Computed values

- CoNi4Si10 (Immm, #71): PET-OMat-S (machine-learned potential) min. optical phonon freq. at Γ (imag. as negative) 86.31 cm^-1
- TaVCo2 (P4/mmm, #123): PET-OMat-S (machine-learned potential) VRH shear modulus G 66.88 GPa, modulus of elasticity (Hill average) 179.6 GPa, elastic constant C11 264.7 GPa, elastic constant C12 148.9 GPa, elastic constant C13 149.2 GPa, elastic constant C33 288.1 GPa
- Sr2MnVO6 (P4/mmm): GGA-PBE magnetization M 0.28 Bohr magnetons per atom
- LuGaAl2O6 (Cm, #8): GGA-PBE mean atomic volume 11.6 Å3/atom
- WMo (Cmmm), +2% biaxial strain in the (010) plane, other dimensions held: PW91 density of states N(E) averaged over approximately EF ± 0.2 eV 0.563 states/eV per atom, mean Fermi velocity ⟨vF⟩ 7.362 10⁵ m/s
- ordered Cd0.5Hg0.5S (P-4m2, #115), at the lattice parameters of CdHgSe2: GGA-PBEsol (remark: doubtful) VRH shear modulus G 17.39 GPa, modulus of elasticity (Hill average) 43.84 GPa, elastic constant C11 58.60 GPa, elastic constant C12 10.22 GPa, elastic constant C13 22.83 GPa, elastic constant C33 45.40 GPa
- WSeTe, nanosheet: PW91 VBM depth below vacuum 4.88 eV
- SiO2 (P213), -2.4% uniaxial strain along [110]: GGA-PBEsol (remark: doubtful) hole eff. mass (directional harmonic avg.) 2.463 m0